| Compound | Case | Functional | Remark | Result |
|---|---|---|---|---|
| In-Ga-Zn oxide (amorphous, 2:1:3 metal atomic ratio) | O atom (of those within 4 Å) whose 1s level changes most at an O vacancy (charge 0) | r2SCAN with a full core hole | such values missed their lab check; a learned potential made the glass; some sites may ionize in a larger cell; some sites include a lasting rearrangement of the glass | spectral centroid Ec of the O K-edge absorption over 528–548 eV at 1 eV broadening, calibrated using the measured ZnO peak and averaged over the 4 sites with 2 In + 2 Zn coordination 538.32 eV; site-averaged O K-edge XANES centroid for O coordinated by 1 In + 1 Ga + 2 Zn (5 sites, range 528–548 eV, broadening 1 eV, aligned to the experimental ZnO peak) 538.57 eV; avg. O K-edge XAS ΔE_onset (27 sites, ref. same atom without defect) -0.35 eV; defect-induced shift of the O K-edge XAS onset for the same atom (lowest of 27 sites) -1.20 eV; highest value over 27 sites of the oxygen K-edge X-ray absorption onset shift, referenced to the same atom without the defect 0.14 eV; 1σ spread in the O K-edge onset shift across 27 sites 0.28 eV |
| amorphous oxide of In and Ga in the atomic ratio 1:2 | hydroxyl's O at interstitial H (charge +1) | LAK with a full core hole on r2SCAN geometries | such values missed their lab check; a learned potential made the glass; some sites aren't minima in HSE06; some sites include a lasting rearrangement of the glass | site-averaged O K-edge XANES centroid for O coordinated by 2 Ga (7 sites, range 528–548 eV, broadening 1 eV, aligned to the experimental ZnO peak) 539.67 eV; spectral centroid Ec of the O K-edge absorption over 528–548 eV at 1 eV broadening, calibrated using the measured ZnO peak and averaged over the 7 sites with 2 In + 1 Ga coordination 539.57 eV; spectral centroid Ec of the O K-edge absorption over 528–548 eV at 1 eV broadening, calibrated using the measured ZnO peak and averaged over the 10 sites with 1 In + 1 Ga coordination 539.44 eV; spectral centroid Ec of the O K-edge absorption over 528–548 eV at 1 eV broadening, calibrated using the measured ZnO peak and averaged over the 4 sites with 1 In + 2 Ga coordination 539.73 eV; avg. O K-edge XAS ΔE_onset (32 sites, ref. same atom without defect) 1.82 eV; defect-induced shift of the O K-edge XAS onset for the same atom (lowest of 32 sites) 0.70 eV |
| amorphous In-Zn oxide (In:Zn = 1:2) | hydroxyl's O at interstitial H (charge +1) | LAK with a full core hole on r2SCAN geometries | such values missed their lab check; a learned potential made the glass; some sites aren't minima in HSE06; some sites include a lasting rearrangement of the glass | site-averaged O K-edge XANES centroid for O coordinated by 2 In (3 sites, range 528–548 eV, broadening 1 eV, aligned to the experimental ZnO peak) 539.31 eV; spectral centroid Ec of the O K-edge absorption over 528–548 eV at 1 eV broadening, calibrated using the measured ZnO peak and averaged over the 6 sites with 2 In + 1 Zn coordination 539.52 eV; spectral centroid Ec of the O K-edge absorption over 528–548 eV at 1 eV broadening, calibrated using the measured ZnO peak and averaged over the 9 sites with 1 In + 2 Zn coordination 539.28 eV; site-averaged O K-edge XANES centroid for O coordinated by 3 Zn (6 sites, range 528–548 eV, broadening 1 eV, aligned to the experimental ZnO peak) 539.79 eV; avg. O K-edge XAS ΔE_onset (27 sites, ref. same atom without defect) 1.84 eV; defect-induced shift of the O K-edge XAS onset for the same atom (lowest of 27 sites) 0.97 eV |